First-principles data

Hf3NbO8 (Amm2) | DFT-PBEsol | V/N 10.7 Å3/atom
monoclinic ordered Si₀.₅Ge₀.₅ (P2₁, no. 4) | PET-OMat-S (machine-learned potential) | V/N 19.8 Å3/atom
MgCdTe2 (P3m1) | vdW-DF-C09 | V/N 34.3 Å3/atom
trigonal Ag₃FBr₂ (P3̄m1, no. 164) | RPBE | V/N 23.0 Å3/atom